DFT results

Within rev-vdW-DF2, the reaction AlHI* → AlH* + I* on Al-terminated θ-CuAl2(001) is found to have a Al-I distance in the transition state (breaking bond) of 3.70 Å, a magnitude of the transition state's imaginary frequency (rigid slab) of 9 cm-1, a net Bader charge on the adsorbate in the transition state of -0.86 e and a zero-point correction to the forward barrier of -0.02 eV.